Calculated properties

Compound  Symmetry  System  Method  Remark  Result
amorphous In-Ga-O with In:Ga = 2:1  -  O atom (neighbours In at 2.06 Å (which has 4 O), In at 2.06 Å (4 O), In at 2.39 Å (6 O); 3.32 Å from the defect) at interstitial H (charge -1; as H on metal; nearest metals Ga at 1.8 Å, In at 1.8 Å, In at 2.9 Å, Ga at 3.0 Å and Ga at 3.3 Å)  HSE06 ΔSCF on r2SCAN geometries  not checked against measurements; a learned potential made the glass; usually not the lowest form at this charge; without the cell's charged background, about 0.2 eV higher per unit of positive charge  core-level O 1s binding-energy shift (relative to its element's mean in the defect-free film) -0.52 eV
amorphous HfO2 with a surface OH density of 6.7 nm⁻²  -  O atom (bonded to C, and to 2 Hf of the surface) of intact adsorbed acetone, adsorption density 0.84 nm⁻²  r2SCAN ΔSCF on r2SCAN+rVV10 geometries  not checked against measurements; one small patch, and a learned potential made the glass; a bond of the surface opens  core-level O 1s binding-energy shift (relative to O bonded to C in gaseous acetone) -1.98 eV; initial-state part of the O 1s shift (relative to O bonded to C in gaseous acetone) 0.02 eV; final-state (screening) part of the O 1s shift (relative to O bonded to C in gaseous acetone) -2.00 eV
Ru(0001), with a full layer of H in fcc hollows  -  O atom (in C2H2F3O2; bonded to C, and to 3 Ru of the surface) of reacted CF3COOH (turned into C2H2F3O2 (with H from the slab, on Ru)), coverage 0.99 per nm²  RPBE ΔSCF on r2SCAN+rVV10 geometries  not checked against measurements; other products may be lower  core-level O 1s binding-energy shift (relative to O bonded to C in gaseous CF3COOH, after adding the adsorbate-free surface's work function) -3.12 eV
α-quartz SiO2  P3221  Ga on Si's site next to interstitial H, charge 0, atom: O with 1 Si at 1.59 Å and 1 Ga at 1.77 Å, 1.8 Å from the defect  r2SCAN ΔSCF  such values missed their lab check  core-level O 1s binding-energy shift (relative to the perfect crystal) -1.11 eV; initial-state part of the O 1s shift (relative to the perfect crystal) -0.70 eV; final-state (screening) part of the O 1s shift (relative to the perfect crystal) -0.41 eV
non-crystalline In–Ga–Zn oxide with [In]:[Ga]:[Zn] = 1:1:2  -  O atom (neighbours Ga at 1.91 Å (which has 5 O), Zn at 2.08 Å (4 O), Zn at 2.09 Å (4 O), In at 2.21 Å (6 O); 2.25 Å from the defect) at an O vacancy (charge +2; the missing O was bonded to 1 In, 1 Ga and 2 Zn; nearest metals Zn at 1.7 Å, In at 2.3 Å, Ga at 2.5 Å, Zn at 3.1 Å and Zn at 3.3 Å)  r2SCAN ΔSCF  not checked against measurements; a learned potential made the glass; includes a lasting rearrangement of the glass; without the cell's charged background, about 0.2 eV higher per unit of positive charge  core-level O 1s binding-energy shift (relative to its element's mean in the defect-free film) 0.22 eV
SiO2/Si(001) stack (structure 3)  -  O atom (bonded to 2 Si at 1.60 to 1.64 Å with an angle of 149°; 3.0 Å from the defect's centre; 4.2 Å into the amorphous SiO2 from the interface) at interstitial H (charge -1; 4.5 Å into the amorphous SiO2 from the interface) in a stack  r2SCAN ΔSCF on HSE06 geometries  atoms' shifts narrowly missed their lab check; one small model of the interface  core-level O 1s binding-energy shift (relative to the same atom without the defect) -0.87 eV
low-density amorphous InGaZnO4 (5.53 g/cm³)  -  O atom (neighbours Zn at 1.92 Å (which has 4 O), Zn at 1.96 Å (4 O), Zn at 2.01 Å (4 O), Ga at 2.08 Å (5 O)), pristine structure from quench run 6  r2SCAN ΔSCF  not checked against measurements; a learned potential made the glass  core-level O 1s binding-energy shift (relative to its element's mean in the defect-free film) -0.03 eV
amorphous HfO2/amorphous InGaZn4O7 heterostructure  -  O atom (bonded to 3 Hf at 1.95 to 2.24 Å; 5.6 Å into the amorphous HfO2 from the interface) in a stack  HSE06 ΔSCF  atoms' shifts narrowly missed their lab check; one small model of the interface; includes this model's interface dipole  core-level O 1s binding-energy shift (relative to the mean line inside the amorphous InGaZn4O7) -0.23 eV
amorphous HfO2 on monolayer WS2  -  O atom (bonded to 1 H at 0.97 Å and 1 Hf at 1.93 Å with an angle of 124°; 1.4 Å into the amorphous HfO2 from the interface) in a stack  HSE06 ΔSCF on HSE06+D3(BJ) geometries  atoms' shifts narrowly missed their lab check; one small model of the interface  core-level O 1s binding-energy shift (relative to the mean line inside the amorphous HfO2) 0.09 eV
amorphous Al2O3 with a surface OH density of 7.2 nm⁻²  -  O atom (in C2F3O2; bonded to C, and to Al of the surface) of reacted CF3COOH (split into C2F3O2 (on Al) and H (on O)), adsorption density 0.90 nm⁻²  HSE06 ΔSCF on r2SCAN+rVV10 geometries  not checked against measurements; one small patch, and a learned potential made the glass; the surface is metastable, as it has a lower form; other products may be lower  core-level O 1s binding-energy shift (relative to O bonded to C in gaseous CF3COOH) -1.60 eV
non-crystalline In–Ga–Zn oxide with [In]:[Ga]:[Zn] = 2:1:1  -  O atom (neighbours Ga at 1.83 Å (which has 4 O), Ga at 1.92 Å (4 O), Zn at 2.02 Å (4 O), Zn at 2.03 Å (4 O); 2.63 Å from the defect) at an O vacancy holding two H (charge 0; as two H on metals; the missing O was bonded to 2 Ga and 1 Zn; nearest metals Ga at 1.9 Å, Zn at 1.9 Å, Ga at 2.2 Å, Ga at 2.8 Å and In at 3.6 Å)  r2SCAN ΔSCF  not checked against measurements; a learned potential made the glass; includes a lasting rearrangement of the glass  core-level O 1s binding-energy shift (relative to its element's mean in the defect-free film) 0.18 eV
hydrogen-passivated Si0.5Ge0.5(100)-2×1 surface (one H on each dimer atom)  -  O atom (in C2H2F3O2; bonded to H and C) of reacted CF3COOH (turned into C2H2F3O2 (with H from the slab, on Si)), adsorption density 0.82 nm⁻²  r2SCAN ΔSCF on r2SCAN+rVV10 geometries  not checked against measurements; one random arrangement of the alloy; other products may be lower  core-level O 1s binding-energy shift (relative to O bonded to H and C in gaseous CF3COOH) -3.33 eV; initial-state part of the O 1s shift (relative to O bonded to H and C in gaseous CF3COOH) -1.33 eV; final-state (screening) part of the O 1s shift (relative to O bonded to H and C in gaseous CF3COOH) -2.00 eV
non-crystalline In–Ga–Zn oxide with [In]:[Ga]:[Zn] = 2:1:3  -  O atom (neighbours Zn at 1.96 Å (which has 4 O), In at 2.17 Å (6 O), In at 2.20 Å (6 O), In at 2.22 Å (6 O)), pristine structure from quench run 1  HSE06 ΔSCF on r2SCAN geometries  not checked against measurements; a learned potential made the glass  core-level O 1s binding-energy shift (relative to its element's mean in the defect-free film) 0.21 eV
monoclinic zirconium(IV) oxide  No. 14  H_{i}-N_{O} associate, charge 0, on the O site with 3 Zr at 2.05 to 2.16 Å, atom: O with 4 Zr at 2.13 to 2.28 Å and 1 N at 2.60 Å, 2.6 Å from the defect  PBEsol ΔSCF on r2SCAN geometries  such values missed their lab check  core-level O 1s binding-energy shift (relative to the same site in the perfect crystal) -0.13 eV; core-level O 1s binding-energy shift (relative to the mean over O's sites in the perfect crystal) 0.09 eV
SiO2-on-Si3N4 structure  -  O atom (bonded to 2 Si at 1.63 to 1.66 Å with an angle of 121°; 1.0 Å into the amorphous Si3N4 from the interface) in a stack  HSE06 ΔSCF  atoms' shifts narrowly missed their lab check; one small model of the interface; includes this model's interface dipole  core-level O 1s binding-energy shift (relative to the mean line inside the amorphous SiO2) -0.60 eV
amorphous In-Zn-O with In:Zn = 5:1  -  O atom (neighbours In at 2.17 Å (which has 5 O), In at 2.19 Å (6 O), In at 2.26 Å (5 O), In at 2.28 Å (5 O)), pristine structure from quench run 1  HSE06 ΔSCF on r2SCAN geometries  not checked against measurements; a learned potential made the glass  core-level O 1s binding-energy shift (relative to its element's mean in the defect-free film) 0.29 eV